(112̄0) rhombohedral Sn₂Ca surface in R3̄m, 6.6-Å-thick slab by DFT-r2SCAN -> nearest-neighbor distance averaged over all atoms 2.980 Å, film thickness t from the outermost nuclear positions 4.322 Å, minimum atomic pair distance r_min 2.839 Å
CoNi2Zn in I4/mmm, Pt substituting for Co, 1 in 8 by DFT-PBEsol -> energy of substitution -0.5 eV
CdHg4S5 in Cm, (010) surface, 4.2 Å film by DFT-r2SCAN -> electron affinity 4.2 eV
MnNi3 in P63/mmc, Co substituting for Mn, 1 in 6 by PBEsol+DMFT -> maximum long-time d-shell magnetic moment in the paramagnetic phase 3.487 μB, max. instantaneous d moment 3.662 μB
orthorhombic Ni₅Si in Pmmn by DFT-HSE06 -> magnetization M 0.5 μB per atom
tetragonal CoZrGe in P4/nmm by vdW-DF2 -> density of electronic states g(E) within roughly 0.2 eV on either side of the Fermi level 0.953 states/eV per atom, G_H 65.16 GPa, Hill-averaged Young's modulus 166.1 GPa, elastic stiffness constant C11 180.3 GPa, elastic stiffness constant C12 92.33 GPa, elastic stiffness constant C13 81.49 GPa
(112̄0) trigonal InBaLiCl₆ surface in P312, 9.9-Å-thick slab by BEEF-vdW -> electron affinity 4.3 eV
(100) orthorhombic Zn₂NiSc₃ surface in Cmmm, 11.6-Å-thick slab by DFT-HSE06 -> theoretical electronic band gap 0.0 eV